Simulation summary

| formula | space group | theory | nearest-neighbour P–Se distance [Å] | nearest-neighbour Cu–Se distance [Å] | nearest-neighbour K–Se distance [Å] |
|---|---|---|---|---|---|
| KCuP2Se5 | P21/c | r2SCAN+rVV10 | 2.14 | 2.37 | 3.38 |